A neutral P interstitial in Y4P3Se (I4/mmm) (32-atom cell, from the pure elements) was studied in hybrid DFT (HSE06) (remark: doubtful: it includes the strain energy of another functional's geometry), where its ΔE_f equals 3.40 eV.
Within DFT (r2SCAN), a neutral Ca vacancy in Ca2BiO4 (Fd-3m) (56-atom cell, from the pure elements) is found to have a ΔE_f of 6.61 eV.
Within hybrid DFT (HSE06), a neutral Ga antisite on the Al site (GaAl) in Zr₂Pd₂Cu₂GaAl (P4̄m2) (32-atom cell, from the pure elements) (remark: doubtful: it includes the strain energy of another functional's geometry) is found to have a ΔE_f of 0.19 eV.
Within hybrid DFT (HSE06), a neutral Rb interstitial (Rbᵢ) in Rb₂GeAs₂ (Ibam) (30-atom cell, from the pure elements) (remark: doubtful: it includes the strain energy of another functional's geometry) is found to have a ΔE_f of 1.32 eV.